At the GGA-PBEsol level, HfW2VO8 (Pmm2) (remark: doubtful) shows a formation energy of -2.2 eV per atom.
According to PET-OMat-S (machine-learned potential), HfTa2MoW2C6 (Pm) has a formation energy of -0.3 eV per atom.